First-principles data

When NbRu intermetallic (space group Pmma, #51) is calculated with r²SCAN, the nearest neighbours (Nb–Ru) is 2.62 Å and the nearest neighbours (Nb–Nb) is 2.69 Å.

When Fe4Co4Ni5 (space group I4/m) is calculated with r²SCAN (remark: metallic, and in good metals electrons carry most of the heat), the bulk over shear modulus is 2.41, the longitudinal sound speed is 6.00 km/s, the transverse sound speed is 3.10 km/s, the mean sound speed is 3.47 km/s, the Debye temperature is 464 K and the minimum lattice thermal conductivity is 1.4 W/(m K).

We ran HSE06 on Tl$_{2}$MnSnI$_{6}$ (thallium manganese tin iodide) (space group R3, #146) and found that its calculated band gap is 2.5 eV.

When LaIn3 (space group Pm-3m) is calculated with r²SCAN, the nearest neighbours (La–In) is 3.37 Å.

When Mg2Cu4Ga3 (space group Cmce) is calculated with r²SCAN, the reflectance (450 nm) is 67 %, the reflectance (550 nm) is 65 %, the reflectance (633 nm) is 73 % and the reflectance (650 nm) is 74 %.

We ran r²SCAN on Na$_{2}$CuRhO$_{4}$ (sodium copper rhodium oxide) (space group P2/m, #10) and found that its elastic constant (C46) is 4.9 GPa.

When C3H9Al3NO14P3 (space group Cc) is calculated with r2SCAN+rVV10, the formation energy is -1.8 eV per atom.

When WNi$_{6}$Zn intermetallic (space group P4/mmm, #123) is calculated with r²SCAN, the formation energy is -0.1 eV per atom.